Simulation summary

Task: estimate the DFT (r2SCAN) result for Ti_{Ta}⁰ in tetragonal Ti₂TaFe [P4/mmm, tetragonal] (32-atom supercell).
Answer: N(E) within ~0.4 eV of EF 0.801 states/eV per atom

Task: estimate the r2SCAN-L result for C_{N} in monoclinic CaLa₂SnN [P2/m, monoclinic] (on 1 of 6 sublattice sites).
Answer: N(E) within ~0.4 eV of EF 0.438 states/eV per atom

Task: estimate the DFT (r2SCAN) result for LaY2Fe4Ni5 [C2].
Answer: N(E) within ~0.4 eV of EF 0.794 states/eV per atom, near-EF spin polarization -47.99 %, maximum local spin moment 2.760 μ_B and enthalpy of mixing ΔH_mix from the R3̄m end members LaY₂Ni₉ and LaY₂Fe₉ 9.957 meV per atom

Q: What does DFT-PBEsol give for orthorhombic Ni₁₁AsSi₄ [Ama2, orthorhombic] (two widely spaced dopants)?
A: The N(E) within ~0.4 eV of EF is 0.671 states/eV per atom and the pair interaction energy (negative = attractive) is 0.265 eV.

Q: What does MGGAC give for C_{N} (next to 1 Hf and 5 Zr) in monoclinic HfZr₃N₄ [C2/m, monoclinic] (doped with 12.5% carbon)?
A: The N(E) within ~0.4 eV of EF is 0.286 states/eV per atom.

Task: estimate the DFT-PBEsol result for neutral antisite vanadium on the Te sublattice in rhombohedral V₂Te₃ [R3̄c, rhombohedral] (30-atom supercell).
Answer: N(E) within ~0.4 eV of EF 0.813 states/eV per atom, near-EF spin polarization 3.19 %, total spin moment per cell 0.423 μ_B and maximum local spin moment 1.672 μ_B

Task: estimate the N12 result for hexagonal PdCd₃ [P6₃/mmc, hexagonal].
Answer: N(E) within ~0.4 eV of EF 0.369 states/eV per atom

Task: estimate the DFT (r2SCAN) result for V_{Ta}⁰ in monoclinic Ti₃TaC [C2/m, monoclinic] (30-atom supercell).
Answer: N(E) within ~0.4 eV of EF 0.923 states/eV per atom

Task: estimate the DFT (LDA) result for orthorhombic Sr₂MgIr₄Sb₃ [C222, orthorhombic].
Answer: N(E) within ~0.4 eV of EF 0.538 states/eV per atom

Q: What does DFT (LDA) give for Co3Pd2 [P63/mmc]?
A: The N(E) within ~0.4 eV of EF is 1.090 states/eV per atom, the near-EF spin polarization is -61.84 % and the maximum local spin moment is 1.876 μ_B.

Task: estimate the DFT-PBEsol result for a neutral B interstitial in Ba2MoO4 [I4/mmm] (35-atom cell).
Answer: N(E) within ~0.4 eV of EF 0.355 states/eV per atom

Task: estimate the DFT-PBEsol result for orthorhombic SrCu₂O₃ [Pmmn, orthorhombic].
Answer: N(E) within ~0.4 eV of EF 0.300 states/eV per atom